Q: What does rev-vdW-DF2 give for CoO(Me-amd) on Co(0001) (Me-amd: N,N'-dimethylacetamidinate)?
A: The r(Co–O) within the adsorbate is 1.88 Å.